Simulation summary

Within rev-vdW-DF2//r²SCAN+rVV10, the reaction O-MoCl4* + HCOOH → O-MoCl3(O2CH)* + HCl (co-reactant's ligand exchange; following O-H* + MoCl5 → O-MoCl4* + HCl; the grafted Mo is bonded to one O of the surface) on low-cristobalite SiO2(101) with 4.9 single silanol groups per square nanometre (A = 1.63 nm² per surface cell) (remark: r2SCAN+rVV10 missed its lab check on barriers; a lower path may exist) is found to have an activation barrier from the adsorbed state of 0.82 eV, an energy of the transition state above the separated reactants of 0.05 eV and an E_b,rev referenced to the adsorbed products of 0.19 eV.
Within ωB97M-V//r²SCAN+rVV10, AlMe2Cl adsorbed on Si(111), with one CH3 on each top Si atom (coverage 0.87 per nm², intact) (remark: not checked against measurements; counts from the monomer, though the vapour can be largely dimers) is found to have an adsorption energy, defined as E(adsorbate/surface) − E(surface) − E(free adsorbate) of -0.52 eV.
Within r²SCAN-D4/SMD//B3LYP-D4 with 12 explicit outer waters, the aqueous equilibrium [Fe(NH3)4(H2O)2]³⁺ + NH3 ⇌ [Fe(NH3)5(H2O)]³⁺ + H2O (remark: the same calculation in ωB97M-V/SMD missed its lab check; the method's mean absolute error on like measurements is 1.9 log units) is found to have a log10 of the complex formation constant at 25 °C of 3.8.
Within r²SCAN+rVV10, BCl3 on the 2×1 reconstructed Ge(100) surface terminated by one H per dimer atom (molecular adsorption, coverage 0.78 nm⁻²) (remark: not checked against measurements) is found to have an adsorption energy, defined as E(adsorbate/surface) − E(surface) − E(free adsorbate) of -0.29 eV.
Within optB88-vdW//rev-vdW-DF2, atomic O adsorbed on Rh(111) precovered with 9.9 O per nm² (1.01 nm² cell) (remark: the same calculation in rev-vdW-DF2 missed its lab check on clean surfaces) is found to have an E_form using H2O gas and H2 gas as references of 1.58 eV and a weakening of adsorption relative to the clean surface (positive if weaker) of 1.42 eV.
gaseous GeHCl2⁺ (singlet, cation of: dichlorogermyl radical) was studied in ωB97X-D3(BJ), where its harm. freq. (mode 1/6, ascending) equals 159 1/cm, its harm. freq. (mode 2/6, ascending) equals 480 1/cm, its harm. freq. (mode 3/6, ascending) equals 503 1/cm, its harm. freq. (mode 4/6, ascending) equals 561 1/cm, its harm. freq. (mode 5/6, ascending) equals 699 1/cm and its harm. freq. (mode 6/6, ascending) equals 2276 1/cm.
Within RPBE//rev-vdW-DF2, the reaction CH3N(C)CH3* → CH3N(C)CH2* + H* on Ru(0001) (remark: not checked against measurements) is found to have a ΔE of reaction with adsorbates at infinite separation of 0.17 eV.
Within ωB97M-V//ωB97X-D3(BJ), the gas-phase dissociative ionization e⁻ + BCl2(Me-amd) → BCl2 + Me-amd⁺ (rearranged) + 2 e⁻ (Me-amd: N,N'-dimethylacetamidinato) (remark: not checked against measurements) is found to have a thermodynamic threshold (T = 0 K) of 13.59 eV.